Calculated properties

TASK gives a Ga dangling bond (backed by two As and one O) near the interface of Al2O3 on Ga-terminated GaAs(001) (0.7 Å into the GaAs from interface 1, the upper cation-terminated (001) face of GaAs against Al2O3) (remark: one site in one model; shallow levels aren't counted) a stable charge with the Fermi level at the VBM of GaAs of 1 e and a stable charge with the Fermi level at the CBM of GaAs of -1 e.